When an O atom (bonded to 2 In and 1 Zn; 2.89 Å from the defect) at interstitial H (charge -1; as H on metal; nearest metals In at 1.8 Å, In at 2.8 Å, Zn at 3.1 Å, Ga at 3.1 Å and Zn at 3.3 Å) in InGaZnO4 quenched into the amorphous state at 270 K ps⁻¹ is calculated with LAK on r2SCAN geometries (remark: such values missed their lab check; a learned potential made the glass; usually not the lowest form at this charge), the electric quadrupole coupling constant C_Q of the O-17 nucleus is 4.14 MHz.